Calculations on SrCa5Se6 (C2/m) with r²SCAN+rVV10 yield a C44 of 43.2 GPa, a C55 of 43.4 GPa, a C66 of 35.6 GPa, a C15 of -10.8 GPa, a C25 of 10.7 GPa and a C35 of -0.1 GPa.

Calculations on Ge1 Pt1 Se4 (C2/m, monoclinic) with r²SCAN+rVV10 yield a C11 of 38.5 GPa, a C12 of 20.1 GPa, a C13 of 19.2 GPa, a C22 of 147 GPa, a C23 of 41.1 GPa and a C33 of 153 GPa.